Formula; Case; Theory; Remark; Average reaction energy from zero to this coverage [eV]
initially clean Ru(0001) after adsorption of 15.9 O atoms per nm²; reaction O(g) → O(surface), simulation cell with a 0.76 nm² cross-section parallel to the surface; r²SCAN+rVV10; this method missed its lab check; -5.28